Calculated properties

Within HSE06, orthorhombic CoBr₂ (cobalt bromide) (Pna2₁) is found to have a V/N of 33 Å3/atom.
Within r²SCAN, triclinic InO₃Ru (P1̄) is found to have a formation enthalpy of -1.3 eV/atom.
tetragonal InO₄Os (I4₁md) was studied in r²SCAN, where its maximum local moment m_max equals 1.16 μ_B, its magnetization equals 0.00 T and its energy of the lowest non-ferromagnetic order relative to the ferromagnetic state equals -228 meV per magnetic atom.
Within r²SCAN, LaPtC2 (Amm2) is found to have a ρ of 9.51 g/cm³, an E_hull (compound itself excluded from the hull) of 278 meV atom⁻¹, an energy of cohesion of 6.57 eV/atom and a N(EF) of 0.37 per eV per atom.
Within r²SCAN, cubic CMn₂W₃ (P4₁32) is found to have a V/N of 13 Å3/atom.
tetragonal K₂Mo₃Na₂O₁₂V (P4mm) was studied in r²SCAN, where its magnetic moment equals 0.0 μB/atom.
cubic perovskite CaH₃Ni was studied in r²SCAN, where its shear elastic modulus equals 60 GPa and its elastic modulus equals 151 GPa.
Within r²SCAN, monoclinic GaSi₂V (C2) is found to have a ρ of 5.10 g/cm³, an E_hull (compound itself excluded from the hull) of 43 meV atom⁻¹, an energy of cohesion of 4.52 eV/atom and a N(EF) of 0.45 per eV per atom.